Formula & System & Functional & Remark & Result \\
\hline
amorphous In-Ga-Zn oxide (In:Ga:Zn = 1:3:6) & O atom (bonded to 1 In, 1 Ga and 2 Zn; 3.05 Å from the defect) at an O vacancy holding one H (charge -1; as H on metal; the missing O was bonded to 1 In and 2 Zn; nearest metals Zn at 1.8 Å, In at 2.1 Å, Zn at 2.8 Å, Zn at 2.8 Å and Zn at 3.0 Å) & DFT-r2SCAN & not checked against measurements; a learned potential made the glass; it may ionize in a larger cell; metals trap two of the electrons, and in HSE06 such forms are almost never as stable as charge +1; without the cell's charged background, about 0.2 eV higher per unit of positive charge; with the core hole its sign may differ & initial-state O 1s binding-energy shift (relative to its element's mean in the defect-free film) -0.13 eV; initial-state O 1s binding-energy shift (relative to the same atom without the defect) -0.11 eV \\
step NH* + O* → OH* + N* on the (111) facet of Rh & - & harmonic transition-state theory on RPBE//rev-vdW-DF2 & - & log10 of the forward rate constant in s⁻¹ (200 °C, per site at unit coverages) -2.2; log10 of the forward rate constant in s⁻¹ (300 °C, per site at unit coverages) 0.6; log10 of the forward rate constant in s⁻¹ (400 °C, per site at unit coverages) 2.5; log10 of the backward rate constant in s⁻¹ (300 °C, per site at unit coverages) 3.6 \\